First-principles data

Formula & Space group & System & Functional & Result \\
\hline
Pb$_{3}$ZrNb$_{2}$O$_{9}$ & Cmmm & (001) biaxial strain, ε = +2.4% & DFT-PBEsol & density of electronic states g(E) within roughly 0.4 eV on either side of the Fermi level 0.327 states/eV per atom; avg. in-plane stress (+ = tension) 7.966 GPa \\
MoReS$_{4}$ & P$\bar{3}$m1 & - & SCAN & density of electronic states g(E) within roughly 0.4 eV on either side of the Fermi level 0.427 states/eV per atom \\